Calculated properties

Formula, Symmetry, Case, Functional, Remark, Defect formation enthalpy ΔHf [eV]
BaTiO3 (BTO), "Amm2, #38", "neutral H_i, pure-element reservoirs, 30-atom supercell", revPBE, doubtful: it includes the strain energy of another functional's geometry, 1.28
tetragonal beryllium sulphate, -, "neutral V_Be, pure-element reservoirs, 30-atom supercell", MACE-MPA-0 (machine-learned potential), -, 7.49
TaSnSe4, P-3m1, "neutral Se vacancy (next to 3 Ta), 24-atom cell, from the pure elements", optB88-vdW, doubtful: it includes the strain energy of another functional's geometry, 2.54
indium gallium arsenide (In2GaAs3), "P3m1, #156", "neutral V_As (next to 3 Ga and 1 In), pure-element reservoirs, 24-atom supercell", DFT-LDA, doubtful: it includes the strain energy of another functional's geometry, 2.73
HfZrCN, "R3m, #160", "neutral V_Zr, pure-element reservoirs, 28-atom supercell", GGA-PBEsol, -, 5.74
ordered Si0.5Ge0.5, "Cmc21, #36", "neutral V_Si, +2.4% biaxial (10-10) strain, 32-atom supercell, Ge-rich conditions", PET-OMat-S (machine-learned potential), -, 2.79
Ga4PAs3, R3m, "neutral P vacancy, 32-atom cell, from the pure elements", r²SCAN, doubtful: it includes the strain energy of another functional's geometry, 3.46
CrVSe2Te2, "P-6m2, #187", "neutral Te_Cr, pure-element reservoirs, 24-atom supercell", MACE-MPA-0 (machine-learned potential), doubtful: it includes the strain energy of another functional's geometry, 2.79